Task: estimate the r²SCAN+rVV10 on rescaled rev-vdW-DF2 geometries result for As in place of one Ti atom in the top plane of the Si/Ti-terminated C54-TiSi2(131) surface (axes a < b < c) (remark: the same calculation in rev-vdW-DF2 missed its lab check on pure metals; metastable, as the impurity lies lower away from the site).
Answer: formation energy of substitutional As at the Ti site relative to AsH<sub>3</sub>(g) − 3/2 H<sub>2</sub>(g) and Ti(s) 0.71 eV and energy of segregation from the corresponding site 4.6 Å deep to this site (negative if favorable) -3.01 eV

Q: What does r2SCAN give for Li diffusing by the vacancy mechanism in tantalum heminitride (Ta<sub>2</sub>N) [P-31m, No. 162] (substituting for Ta, as a complex with a vacant Ta site) (remark: this method missed its lab check)?
A: The activation energy of diffusion at a fixed vacancy concentration is 3.38 eV.

Q: What does B2GP-PLYP-D3(BJ)//ωB97X-D3(BJ) give for the gas-phase dissociation HfCpF2 → HfF2 + Cp (remark: not checked against measurements; the spin-orbit correction may lower a closed shell slightly too much)?
A: The BDE(0 K) is 4.44 eV.

Task: estimate the harmonic transition-state theory on RPBE//rev-vdW-DF2 result for the reaction CCCH2O* → CCCHO* + H* on Cu(111).
Answer: log₁₀ of the forward rate constant k<sub>f</sub> (s⁻¹) at 200 °C 3.1, log₁₀ of the forward rate constant k<sub>f</sub> (s⁻¹) at 300 °C 4.9, log₁₀ of the forward rate constant k<sub>f</sub> (s⁻¹) at 400 °C 6.2 and log10 of the reverse reaction rate per site in s⁻¹ at unit coverages and 300 °C 3.7